According to r2SCAN+rVV10, a free-standing (001) slab of nonpolar orthorhombic (Pbcn) Hf₀.₅Zr₀.₅O₂ with 5 cation layers (indices defined for lattice constants 5.0, 5.7, 5.2 Å, hafnium and zirconium occupying alternate planes, nothing adsorbed) (remark: not checked against measurements) has a mid-film cation–anion polar displacement (in-plane magnitude) of 0.034 angstrom and a magnitude of the relative cation–anion displacement along the surface normal in the middle of the slab of 0.000 angstrom.
According to r2SCAN+rVV10, an unsupported 6-cation-layer ZrO₂ (100) slab cleaved from the antipolar Pbca phase (indices based on a 10.1 × 5.3 × 5.1 Å unit cell, -3% in-plane biaxial strain, no adsorbates) (remark: not checked against measurements) has a mid-film cation–anion polar displacement (in-plane magnitude) of 0.086 angstrom and a magnitude of the relative cation–anion displacement along the surface normal in the middle of the slab of 0.000 angstrom.